Computed values

* Zr5HgIn4 in P4/mmm: r2SCAN meta-GGA Hg-site Vzz -30.4 ×10²¹ V/m², ηQ(Hg) 0.00, unsigned quadrupole coupling constant (QCC) of Hg 284 MHz, maximum mercury nuclear quadrupole resonance (NQR) frequency 142 MHz
* rhombohedral Ir2La3 in R-3c: r2SCAN meta-GGA Ir-site Vzz -11.2 ×10²¹ V/m², ηQ(Ir) 0.00
* tetragonal IrCrZnO6 in P4_2nm: r2SCAN meta-GGA Ir-site Vzz -18.4 ×10²¹ V/m², ηQ(Ir) 0.10, unsigned quadrupole coupling constant (QCC) of Ir 364 MHz, maximum iridium nuclear quadrupole resonance (NQR) frequency 182 MHz
* OsO2 in P42/mnm: r2SCAN meta-GGA Os-site Vzz -26.1 ×10²¹ V/m², ηQ(Os) 0.14, unsigned quadrupole coupling constant (QCC) of Os 543 MHz, maximum osmium nuclear quadrupole resonance (NQR) frequency 272 MHz